DFT results

## V₄CrFe [#123], +2% biaxial strain in the (001) plane, other dimensions held
PBEsol results
DOS within ~0.2 eV of E_F: 0.729 states/eV per atom
strain energy E_s: 15.94 meV atom⁻¹
⟨σ_∥⟩ (tension positive): 10.17 GPa

## W5GeSi4 [P4/mmm]
r2SCAN results
remark: doubtful
DOS within ~0.2 eV of E_F: 0.869 states/eV per atom